Calculated properties

We ran r²SCAN on R3m-structured InGaZnO4 with 4.9×10²⁰ Hf atoms per cubic centimeter in place of 4% of its In atoms (Ga and Zn in different layers, q = 0 dopant with periodic images, r2SCAN lattice of the undoped host, site point group 3m, no SOC) (remark: not checked against measurements; another form is close in energy, and other methods may prefer it) and found that its number of conduction electrons per impurity atom is 1.
When a Rh-for-Ga substitution (RhGa) in β-Ga2O3 in C2/m (charge +1, spin 1/2, on the Ga site with 6 O at a mean 2.00 Å, about Cs symmetry, nucleus: O with 3 Ga at 1.90 to 2.13 Å and 1 Rh at 1.98 Å, 1.98 Å from the atom with the most spin) is calculated with r²SCAN on HSE06 geometries (remark: the sign means little, as η is near 1), the e²qQ/h for ¹⁷O is 3.43 MHz.
When an O atom (bonded to 1 In and 3 Ga; 3.50 Å from the defect) at interstitial H (charge -1; as a hydroxyl; nearest metals Ga at 2.5 Å, Ga at 2.5 Å, Ga at 2.7 Å, Ga at 2.9 Å and Zn at 2.9 Å) in amorphous indium gallium zinc oxide with an atomic ratio of In:Ga:Zn = 1:4:1 is calculated with HSE06 on r²SCAN geometries (remark: such values missed their lab check; a learned potential made the glass; metals trap two of the electrons, and in HSE06 such forms are almost never as stable as charge +1; includes a lasting rearrangement of the glass), the ¹⁷O quadrupole coupling C_Q (eQV_zz/h) is 3.55 MHz.
We ran LDA on r²SCAN+rVV10 geometries on a shorted capacitor of tetragonal (P4mm) PbTiO3 (001) on SrO-ended SrRuO3(001) and under SrO-ended SrMoO3(001) (17 cation planes thick, ending in TiO2, cubic perovskite SrRuO3 and cubic perovskite SrMoO3 strained to fit the film, abrupt single-domain model, polarized away from the top interface, reached by spontaneous reversal from the opposite polarity) (remark: not checked against measurements; carriers spilled into the film in r2SCAN+rVV10, so barriers and fields reflect a pinned band edge, not the interface) and found that its electric field in the film perpendicular to the interfaces (positive in the polarisation direction) is -2.6 MV/cm.
When the reaction O(surface) + 1/2 S2(g) → S(surface) + 1/2 O2(g) on initially bare monoclinic WO3(001), after replacing 2.8 O per nm² by S (1.08 nm² cell) is calculated with rev-vdW-DF2//r²SCAN+rVV10 (remark: not checked against measurements), the average reaction energy from zero to this coverage is 1.74 eV.
When an In atom (bonded to 5 O; to 6 O without the defect; 2.43 Å from the defect) at an O vacancy holding two H (charge 0; as two H on metals; the missing O was bonded to 3 In and 1 Ga; nearest metals Ga at 1.9 Å, In at 2.3 Å, In at 2.4 Å, In at 2.8 Å and Zn at 3.3 Å) in low-density non-crystalline InGaZnO4 (mass density 5.53 g/cm³) is calculated with r²SCAN (remark: not checked against measurements; a learned potential made the glass; includes a lasting rearrangement of the glass; with the core hole its sign may differ), the ΔE_B(In 1s, initial state) with respect to the pristine-film In average is 0.08 eV and the initial-state ΔBE(In 1s) vs. the same atom without the defect is 0.11 eV.
We ran r²SCAN ΔSCF on r²SCAN+rVV10 geometries on an N atom (in C6H18N3Sn; bonded to 2 C and Sn, and to Al of the surface; one of 2 alike) of reacted Sn(NMe2)4 (split into C6H18N3Sn (on Al) and C2H6N (on Al)) on bare Al(111) surface (0.91 nm⁻² coverage) (remark: not checked against measurements; other products may be lower) and found that its vacuum-referenced N 1s binding-energy shift (using the adsorbate-free surface work function) relative to N bonded to 2 C and Sn in gaseous Sn(NMe2)4 is -1.24 eV, its ΔE_B(N 1s), initial-state part (vs. N bound to 2 C and Sn in gas-phase Sn(NMe2)4, adsorbate-free surface WF added) is 0.91 eV and its final-state (screening) part of the N 1s shift (relative to N bonded to 2 C and Sn in gaseous Sn(NMe2)4, after adding the adsorbate-free surface's work function) is -2.15 eV.
When an O atom (neighbours Zn at 1.97 Å (which has 4 O), Zn at 1.98 Å (3 O), Zn at 2.07 Å (4 O), In at 2.31 Å (5 O); 2.62 Å from the defect) at an O vacancy holding one H (charge +1; as H on metal; the missing O was bonded to 2 In and 2 Zn; nearest metals Zn at 1.9 Å, Zn at 2.2 Å, In at 2.4 Å, In at 2.4 Å and Zn at 3.1 Å) in amorphous In-Zn-O with In:Zn = 1:3 is calculated with LAK ΔSCF on r²SCAN geometries (remark: not checked against measurements; a learned potential made the glass; without the cell's charged background, about 0.2 eV higher per unit of positive charge), the O 1s chemical shift in binding energy, referenced to the average of all O sites in the defect-free film is 0.48 eV.
We ran HSE on Al on Si's site in ZrSiO4 in I41/amd (charge 0, spin 1/2, about Cs symmetry, nucleus: Si with 4 O at 1.62 to 1.63 Å, 3.3 Å from the atom with the most spin) (remark: a lower, rearranged state exists) and found that its spin density integrated over the atom's Voronoi cell is -0.001 electrons.
When a Ge dangling bond back-bonded to three Ge atoms near the GeO2/Ge(001) interface (0.9 Å into the Ge from interface 1, total charge 0, reaction: Ge• + HCl → Ge-Cl + H) is calculated with HISS + transition-state theory with a kT/h prefactor (remark: one path at one site in one model; an end point may not be fully relaxed; may include a change elsewhere in the stack; not checked against measurements), the log₁₀ of the forward reaction rate (s⁻¹) including zero-point energy at 125 °C is -4.2, the log₁₀ of the forward reaction rate (s⁻¹) including zero-point energy at 400 °C is 3.0, the log10 k_r (s⁻¹, ZPE-corrected, T = 125 °C) is 8.0 and the log10 k_r (s⁻¹, ZPE-corrected, T = 400 °C) is 10.3.
When a surface Ir atom (bonded to 9 Ir, and to 2 C of the adsorbate; 1.0 Å below the adsorbate-free surface's top heavy atom) beside intact adsorbed CpH on Ir(111), with a quarter layer of O in fcc hollows (2×2) (coverage 0.98 per nm²) is calculated with r²SCAN ΔSCF on r²SCAN+rVV10 geometries (remark: its lab check passed, but had no case like this; a bond of the surface opens), the Ir 4f7/2 core-level binding energy relative to E_F (calibrated against one experimental peak) is 60.48 eV, the Ir 4f7/2 BE shift from the substrate signal is -0.33 eV, the initial-state contribution to the Ir 4f7/2 core-level shift relative to the substrate peak is -0.51 eV and the relaxation contribution to the Ir 4f7/2 chemical shift with respect to the substrate peak is 0.18 eV.
When lateral Cu transport along the coincidence interface of the (111) face of Rh with the Si-terminated (111) face of 3C-SiC (4:3 surface unit cells, twist angle 30°, in-plane strain in SiC of 0.7% and 0.7%) is calculated with r²SCAN (remark: this method missed its lab check; an idealized interface), the substitutional copper energy relative to the most stable copper state there is 0.00 eV and the energy of substitutional Cu paired with an Rh-site vacancy, relative to the lowest-energy Cu state there is 1.52 eV.
When interstitial Ti (Ti_i) in Si (charge 0, spin 1, about C3v symmetry, nucleus: Si with 4 Si at 2.35 to 2.42 Å and 1 Ti at 2.75 Å, 2.75 Å from the atom with the most spin, mean of 3 alike) is calculated with PBEsol on HSE06 geometries (remark: the ground state is unsure; the isotropic part lacks core polarization), the isotropic HFCC of ²⁹Si is -1.11 MHz and the anisotropic ²⁹Si hyperfine constant b (A∥ = a + 2b) is -4.45 MHz.
When gaseous CH2(SiH3)2 (name: 1,3-disilapropane) is calculated with binary-encounter-Bethe (BEB) theory on G0W0 levels//ωB97X-D3(BJ) (remark: not checked against measurements), the total ionization cross section at an incident electron energy of 12 eV is 0.0880 Å², the total ionization cross section at an incident electron energy of 15 eV is 1.69 Å², the total ionization cross section at an incident electron energy of 20 eV is 4.83 Å², the total ionization cross section at an incident electron energy of 30 eV is 9.02 Å², the total ionization cross section at an incident electron energy of 50 eV is 11.7 Å² and the total ionization cross section at an incident electron energy of 70 eV is 11.9 Å².
We ran HSE06 at r²SCAN's lattice on the C-C pair (CAs–CAs) in zincblende BAs (charge 0, Cs symmetry, local vibrational mode: the highest of 12 found about its light atoms, mainly a stretch of B-C) (remark: the structure may be metastable in r2SCAN; further local modes may be missing) and found that its harmonic vibrational frequency (64-site supercell, single k-point) is 950 1/cm.
We ran r²SCAN ΔSCF on HSE06+D3(BJ) geometries on an O atom (bonded to 4 Hf at 2.13 to 2.35 Å; 2.1 Å from the defect's centre; 6.3 Å into the amorphous HfO2 from the interface) at an O vacancy (charge +2; 4.2 Å into the amorphous HfO2 from the interface) in a stack of single-layer WSe2 with an amorphous HfO2 overlayer (remark: atoms' shifts narrowly missed their lab check; one small model of the interface; atoms move off their sites) and found that its O 1s chemical shift relative to the same atom in the absence of the defect is 0.57 eV.
When the reaction 0.3617 W(s) + H2O(g) → 0.02128 W17O47(s) + H2(g) is calculated with rev-vdW-DF2 (remark: not checked against measurements), the electronic energy change of the reaction, ΔE is -0.67 eV, the free energy change of the reaction at 200 °C, 1 bar of each gas is -0.65 eV, the free energy change of the reaction at 300 °C, 1 bar of each gas is -0.61 eV and the free energy change of the reaction at 400 °C, 1 bar of each gas is -0.58 eV.
We ran r²SCAN+rVV10 on the band of the symmetric Si-C stretch of CH3 bonded to Si (one mode per cell) at the reacting site after the step N-H* + SiMe3(NMe2) → N-SiMe3* + HNMe2 on amorphous Si3N4 with surface NH2 (4.3 nm⁻²) and NH (4.3 nm⁻²) (A_cell = 1.2 nm²) (remark: not checked against measurements; one small patch, and a learned potential made the glass; the product may have lower forms; less sure, as it couples to atoms that were held) and found that its surface-normal component of the infrared intensity per cell is 1.5 km/mol.
We ran PBEsol ΔSCF on HSE06 geometries on a Si atom (bonded to 4 Si at 2.33 to 2.35 Å; 2.6 Å from the defect's centre; 6.4 Å into the Si from the other interface) at interstitial H (charge -1; 8.9 Å into the Si from the interface) in a stack of SiO2 on (001) silicon (remark: atoms' shifts narrowly missed their lab check; one small model of the interface; the frozen core made Si's shifts 12% too large in test molecules) and found that its Si 2p chemical shift relative to the same atom in the absence of the defect is -0.51 eV, its Si 2p binding-energy shift excluding final-state screening, vs. the same atom with no defect is -0.47 eV and its final-state contribution to the Si 2p core-level shift relative to the same atom without the defect is -0.04 eV.
When the vapor-phase conversion of IrH(PF3)4 and CH3 into Ir(PF3)4 and CH4 by an abstraction mechanism is calculated with r²SCAN-D4//ωB97X-D3(BJ) (remark: the same calculation in ωB97M-V missed its lab check on activation energies; strong spin-orbit coupling is left out), the ΔH‡(298 K) relative to separated reactants on the doublet surface is -8.4 kJ/mol.
When interstitial Fe in Ni2Si in Pnma is calculated with r²SCAN (remark: not checked against measurements; it pushes an atom of Ni off its site), the Fe defect formation energy (reference: elemental bulk Fe) is 3.75 eV.
When C on O's site next to C on O's site in HfZrO4 in Pc (polar orthorhombic phase, Hf and Zr in alternate (001) planes, charge +1, spin 1/2, on the O site with 2 Hf and 2 Zr at a mean 2.19 Å and the O site with 2 Hf and 2 Zr at a mean 2.19 Å, about C1 symmetry, nucleus: Zr with 5 O at 2.04 to 2.25 Å and 2 C at 2.24 to 2.27 Å, 2.24 Å from the atom with the most spin) is calculated with DD-PBE0 on HSE06 geometries (remark: not checked against measurements; this charge is never the stable one; the sign means little, as η is near 1), the e²qQ/h (⁹¹Zr) is 32.5 MHz.
We ran GGA-PBEsol on the band of the antisymmetric Ru-O stretch of O bonded to C and three Ru (one mode per cell) at the reacting site after the step MeOH → OMe* + H* (MeOH dissociates at a bond to H) on Ru(0001), with a quarter layer of O in hcp hollows (2×2) (1.0 nm² cell) (remark: the product may have lower forms) and found that its d_avg of the bonds involved in the stretching mode is 2.128 Å.
When interstitial H near the interface of amorphous Al2O3 on monolayer WSe2 (0.4 Å into the monolayer WSe2 from interface 2, bonded to 1 O at charge +1, bonded to 2 Al at charge -1, Fermi level at the VBM of monolayer WSe2, against H2 molecules) is calculated with r²SCAN+rVV10 (remark: one site in one model; its depth differs with its charge; not checked against measurements), the defect formation energy in charge state +1 is -0.31 eV and the defect formation energy in charge state -1 is 1.71 eV.
We ran r²SCAN on HSE06 geometries on the F-Ti pair (FO–TiZr) in m-ZrO2 (charge -1, spin 1, on the O site with 3 Zr at a mean 2.09 Å, about C1 symmetry, nucleus: O with 3 Zr at 2.12 to 2.20 Å and 1 Ti at 2.24 Å, 2.24 Å from the atom with the most spin) and found that its e²qQ/h for ¹⁷O is -0.66 MHz and its spin density integrated over the atom's Voronoi cell is 0.034 electrons.
We ran HSE06-D3(BJ)//r²SCAN+rVV10 on the etch step (*C)2(*CH)CH + HF(g) + HF(g) → (*C)2(*CH)CF + HF(g) + H2(g) (HF replacing H, with a second HF as the proton's relay) on H-terminated diamond(100)-(2×1), one H per dimer atom (1.01 nm² slab model) (remark: not checked against measurements) and found that its ΔE_ads of the co-adsorbed reactant pair (negative if favorable) is -0.47 eV, its energy of the separated products relative to the separated reactants is 0.81 eV, its relative energy of the adsorbed product state (separated reactants = 0) is 0.42 eV and its E_des (both gaseous products together) is 0.39 eV.
We ran DD-PBE0 on an O vacancy holding one H in amorphous In-Sb oxide (In:Sb = 5:1) (6 sampled sites that can trap electrons, Fermi level at the conduction band minimum) (remark: a learned potential made the glass; not checked against measurements) and found that its fraction of sites with thermodynamically stable charge state +1 is 100 %.
When a surface Ga atom (bonded to 3 N, and to O of the adsorbate; 1.8 Å below the adsorbate-free surface's top heavy atom) beside reacted atomic O (turned into H2NO (with NH2 from the slab, on Ga)) on (10-10)-oriented GaN whose outermost Ga atoms each carry one NH2 and whose outermost N atoms each carry one H (1.01 nm⁻² coverage) is calculated with r²SCAN ΔSCF on r²SCAN+rVV10 geometries (remark: its lab check passed, but had no case like this; its calibration, in a metal, may not carry over; other products may be lower), the Ga 2p3/2 BE (vs. E_vac of the adsorbate-free surface, one-point calibration to experiment) is 1121.21 eV.
When an Al atom (in C2H6Al; bonded to 2 C, and to 2 O of the surface) of the adsorbed product of the step AlMe3 → AlMe2* + Me* on p(2×1)-O/W(110) (0.5 ML, threefold hollow) (0.88 nm⁻² coverage) is calculated with PBEsol ΔSCF on r²SCAN+rVV10 geometries (remark: its lab check passed, but had no case like this; its calibration, in a metal, may not carry over; the product may have lower forms), the Al 2p3/2 core-level binding energy relative to E_F (calibrated against one experimental peak) is 73.25 eV.
We ran harmonic transition-state theory on r²SCAN+rVV10//rev-vdW-DF2 on the reaction SiH3CH3* → CH3* + SiH3* on Si-terminated NiSi2(111) precovered with 5.2 CH2CHCH2 per nm² (lateral cell area: 1.15 nm²) (remark: the same calculation in rev-vdW-DF2 missed its lab check on clean surfaces' barriers; the layer has a lower arrangement that the search missed; the barrier may be too high, as the path starts above the reactants' lowest state; the layer rearranges into a higher form than its reference, and a lower one may exist; the search may have missed a lower arrangement of the layer) and found that its log10(s_r) at 300 °C, with s_r the reactive sticking coefficient without blocking by the layer is -30.1.
We ran HSE06 (relaxed in HSE06) + transition-state theory with r²SCAN prefactors on oxygen vacancy in amorphous Ga–Zn–O (Ga:Zn = 1:1) (162-atom supercell, sample 4) (remark: a learned potential made the glass; not checked against measurements; corrected for the glass's own relaxation) and found that its common logarithm of the defect's effective diffusion coefficient in cm² s⁻¹, 100 °C, E_F = E_C, trapping at charge 0 included is -28.1, its common logarithm of the defect's effective diffusion coefficient in cm² s⁻¹, 200 °C, E_F = E_C, trapping at charge 0 included is -22.0, its common logarithm of the defect's effective diffusion coefficient in cm² s⁻¹, 300 °C, E_F = E_C, trapping at charge 0 included is -18.0 and its common logarithm of the defect's effective diffusion coefficient in cm² s⁻¹, 400 °C, E_F = E_C, trapping at charge 0 included is -15.3.
We ran transition-state theory with Eckart tunneling on ωB97M-V//ωB97X-D3(BJ) on the gas-phase protolysis Al(CH3CH(CH3)O)(CH3)2 + N2H4 → Al(CH3CH(CH3)O)(NH2NH)(CH3) + CH4 (remark: this method missed its lab check on rates) and found that its log10 per-collision reaction probability (HPL, 100 °C) is -9.3, its log10 per-collision reaction probability (HPL, 200 °C) is -8.7, its log10 per-collision reaction probability (HPL, 300 °C) is -8.3 and its log10 per-collision reaction probability (HPL, 400 °C) is -7.9.